We ran PBEsol ΔSCF on r2SCAN+rVV10 geometries on a surface Si atom (bonded to 3 Si, and to Si of the adsorbate; 0.2 Å below the adsorbate-free surface's top heavy atom) beside the adsorbed product of the step SiMe3Cl → SiMe3* + Cl* on bare Si(100) p(2×2) surface with tilted dimers (coverage 0.85 per nm²) (remark: its lab check passed, but had no case like this; the product may have lower forms) and found that its core-level Si 2p3/2 binding energy (from the vacuum level of the adsorbate-free surface, calibrated to one measured line) is 104.28 eV and its core-level Si 2p3/2 binding-energy shift (relative to the substrate's own line) is -0.06 eV.
When a surface Si atom (bonded to H and 3 O; 1.4 Å below the adsorbate-free surface's top heavy atom) beside reacted Si2H6 (split into H5Si2 (on O) and H (on Si)) on dehydrated amorphous SiO2 with strained, exposed Si sites and 1.4 free OH/nm² (coverage 0.69 per nm²) is calculated with r2SCAN ΔSCF on r2SCAN+rVV10 geometries (remark: its lab check passed, but had no case like this; one small patch, and a learned potential made the glass; the surface is metastable, as it has a lower form; other products may be lower), the core-level Si 2p3/2 binding energy (from the vacuum level of the adsorbate-free surface, calibrated to one measured line) is 108.52 eV, the core-level Si 2p3/2 binding-energy shift (relative to the substrate's own line) is -0.29 eV, the initial-state part of the Si 2p3/2 shift (relative to the substrate's own line) is -0.35 eV and the final-state (screening) part of the Si 2p3/2 shift (relative to the substrate's own line) is 0.06 eV.